{"formula": "Cu2GeTeS2", "sg": "Imm2", "case": "W on Cu's site", "xc": "the study of a defect (r²SCAN, against HSE06's band edges)", "ΔHf of the defect at EF = E_VBM + Eg/2 in its most favorable growth limit [eV]": 3.71}
{"formula": "MgHgS2", "sg": "I-42d", "xc": "hybrid DFT (HSE06)", "computed min. direct gap [eV]": 2.30}
{"formula": "PrVO3", "sg": "P2_1/c, monoclinic", "experiment": "PrVO3 (perovskite, Pnma): density = 6.759 g/cm³ (from unit-cell volume)", "xc": "r²SCAN+U", "density [g/cc]": 6.62}
{"formula": "Mg2HgZnSe4", "sg": "I-42m, tetragonal", "xc": "HSE06 with spin-orbit coupling where it matters, at 300 K", "density of states effective mass of holes calculated with the HSE06 hybrid functional [mₑ]": 1.07}
{"formula": "LiCaAlN2", "sg": "P2_1/c, monoclinic", "xc": "DFT (r2SCAN)", "density [g/cc]": 2.98, "energy above the convex hull of competing phases [meV per atom]": -23, "E_coh [eV per atom]": 4.59}
{"formula": "Cu2ZnGeTeS3", "sg": "Cm", "xc": "DFT (r2SCAN)", "modulus of rigidity [GPa]": 33, "modulus of elasticity [GPa]": 86}
{"formula": "SmCu2Si2(103) slab", "sg": "I4/mmm, tetragonal", "xc": "BEEF-vdW, on RPBE's structures", "BEEF-vdW adsorption energy of OH [eV]": -1.04, "Cl adsorption energy (BEEF-vdW) [eV]": -1.48, "BEEF-vdW adsorption energy difference E_ads(Cl) − E_ads(OH) [eV]": -0.44}
{"formula": "BiPdS(201) slab", "sg": "P2_13, cubic", "xc": "DFT (r2SCAN)", "E_surf [J m⁻²]": 0.7}
{"formula": "GdTa3O9", "sg": "P21/m", "xc": "a search for hops corrected in HSE06 (with a learned potential, which alone relaxed some or all structures)", "3D migration barrier of interstitial H (HSE06) [eV]": 2.186}
{"formula": "KSbS2", "sg": "C2/c", "xc": "DFT (r2SCAN)", "enthalpy of formation [eV per atom]": -0.9}
{"formula": "rock-salt LaO(211) slab", "sg": "Fm-3m, cubic", "xc": "DFT (r2SCAN)", "E_surf [J m⁻²]": 1.1}
{"formula": "Hf2MoTl", "sg": "Fm-3m", "case": "(110) surface, slab: large", "xc": "RPBE", "RPBE-calculated hydrogen adsorption energy ΔE_H* [eV]": -0.88, "RPBE-calculated nitrogen adsorption energy ΔE_N* [eV]": -2.07, "hydrogen adsorption energy minus nitrogen adsorption energy calculated with the RPBE functional [eV]": 1.19}
{"formula": "Y3ScO6", "sg": "Ia-3", "case": "V on Y's site", "xc": "the study of a defect (r²SCAN, against HSE06's band edges)", "ΔHf of the defect at EF = E_VBM + Eg/2 in its most favorable growth limit [eV]": 0.71}
{"formula": "TaVW(001) slab", "sg": "P4/nmm, tetragonal", "xc": "DFT (r2SCAN)", "E_surf [J m⁻²]": 2.8}
{"formula": "Ti3InO(100) slab", "sg": "Pm-3m, cubic", "xc": "DFT (r2SCAN)", "remark": "on the Ti2O side of (100), next to Ti", "dissociation barrier of adsorbed H2 (r2SCAN) [eV]": 0.23, "transition-state energy ETS for dissociative adsorption of H2 (r²SCAN) [eV]": -0.25, "adsorption energy ΔE_ads of H2 dissociated into neighboring fragments, calculated with r2SCAN [eV]": -1.86}
{"formula": "Li15Sn4", "sg": "I-43d, cubic", "xc": "DFT (r2SCAN)", "magnetic moment per atom [μB per atom]": 0.0}